DFT results

DFT-LDA run on rock salt ZrN, (001)-oriented surface, t_film = 4.6 Å finished: density of electronic states g(E) within roughly 0.2 eV on either side of the Fermi level = 0.457 states/eV per atom
PW91 run on Ta2O5 (Cmmm), (010) surface, 13.1 Å film finished: IP = 5.7 eV
DFT-LDA run on monoclinic zirconium tin sulfide ZrSn2S6 (C2/m), two-dimensional (2D) nanosheet, 2-layer-thick film finished: IP = 6.7 eV
GGA-PBEsol run on tetragonal intermetallic RuCuAl2 (P4/mmm) finished: ΔHf = -0.5 eV per atom
PBE+D3(BJ) run on hexagonal tantalum telluride TaTe2 (P63/mmc), phosphorus atom occupying a tellurium lattice site, 1 out of 16 (remark: doubtful: the cells may differ in a second way, such as a distortion that only some of them made, so their differences needn't come from the stated change) finished: density of electronic states g(E) within roughly 0.4 eV on either side of the Fermi level = 0.624 states/eV per atom
DFT-LDA run on monoclinic intermetallic IrRh2Al3 (C2/m), germanium atom occupying an aluminum lattice site (next to 2 Ir and 6 Rh), 1 out of 12 finished: ΔE_sub = 1.9 eV
PBE+D3(BJ) run on orthorhombic Li2Sr2CTe (Pmn21) finished: reciprocal of the direction-averaged inverse hole effective mass = 0.456 m_0
GGA-PBEsol run on rhombohedral ordered ScAl0.5In0.5O3 (R3) finished: ΔHf = -3.0 eV per atom
SevenNet-0 (machine-learned potential) run on hexagonal magnesium tin nitride MgSnN2 (P-6m2), carbon atom occupying a nitrogen lattice site (next to 3 Mg and 2 Sn), 1 out of 16 finished: ΔE_sub = 2.9 eV
PBE+D3 run on monoclinic Bi2Sb4Se6Te3 (C2/m) (remark: doubtful: it includes the strain energy of another functional's geometry) finished: ΔHf = -0.2 eV per atom
GGA-PBE run on ordered As2S1.5Se1.5, neutral vacancy on the sulfur sublattice (site 2 of 3) in a sheet, calculated in a cell of 30 atoms (remark: doubtful) finished: electron affinity = 4.4 eV
r²SCAN run on ferrite (Fe), molybdenum on a lattice site, 1 out of 32 (remark: doubtful) finished: density of electronic states g(E) within roughly 0.4 eV on either side of the Fermi level = 0.758 states/eV per atom, spin polarisation in the vicinity of the Fermi level = -48.49 %, total spin magnetic moment of the cell = 78.01 μB, largest local magnetic moment (spin contribution) = 2.699 μB
PBE+D3 run on fluorite-type AuGa2 finished: calculated band-gap energy = 0.0 eV; vs lab value: band gap = 0 eV (CaF2 type, a metal, no gap)
GGA-PBE run on Na3As-type Na3Sb, zinc atom occupying a sodium lattice site (11-fold site), 1 out of 18 (remark: doubtful: it includes the strain energy of another functional's geometry) finished: ΔE_sub = 1.3 eV
GFN1-xTB (tight binding) run on Cu (I4/mmm), neutral Cu interstitial, under -0.8% of biaxial strain in the (001) plane, 27-atom cell, from the pure elements (remark: doubtful: it relaxed to a cell whose proportions differ from the given one's by over 8%) finished: defect formation energy = 3.3 eV
r²SCAN run on hexagonal Li3P (P63/mmc), (11-20) surface, 8.5 Å film finished: electron affinity = 2.8 eV
PET-OMAD-S (machine-learned potential) run on monoclinic ordered TiTa0.5Nb0.5VN3 (C2) finished: atomic volume = 9 Å^3/atom
SevenNet-0 (machine-learned potential) run on Mg2GaAl3O8 (R-3m) finished: Hill-averaged shear modulus GH = 83.00 GPa, VRH-averaged elastic modulus E = 215.0 GPa, elastic stiffness constant C11 = 311.9 GPa, elastic stiffness constant C12 = 115.6 GPa, elastic stiffness constant C13 = 95.96 GPa, elastic stiffness constant C33 = 336.8 GPa
GGA-PBE run on rutile (TiO2), (110)-oriented surface, t_film = 6.4 Å finished: electron affinity = 5.1 eV; vs lab value: TiO2 (rutile, P42/mnm): electron affinity = 3.9 eV (approximate)
RPBE run on Co, (001) film, about 9 Å thick finished: density of electronic states g(E) within roughly 0.2 eV on either side of the Fermi level = 1.092 states/eV per atom, spin polarisation in the vicinity of the Fermi level = -74.27 %, largest local magnetic moment (spin contribution) = 1.874 μB
PBE+D3(BJ) run on monoclinic ordered HfS0.5Se0.5Te (Cm), phosphorus atom occupying a sulfur lattice site, 1 out of 6 finished: density of electronic states g(E) within roughly 0.4 eV on either side of the Fermi level = 0.190 states/eV per atom
DFT-LDA run on trigonal titanium molybdenum nitride TiMoN2 (P-3m1), neutral vacancy on the titanium sublattice, calculated in a cell of 36 atoms finished: density of electronic states g(E) within roughly 0.4 eV on either side of the Fermi level = 0.455 states/eV per atom
GGA-PBE run on monoclinic ordered Hf0.6Ti0.4N (C2/m), (100)-oriented surface, t_film = 13.6 Å finished: specific surface energy = 2.5 J/m^2
GGA-PBEsol run on tetragonal BaSrTiSnO6 (I-4) finished: unit-cell parameter a = 5.665 Å, lattice parameter c = 8.055 Å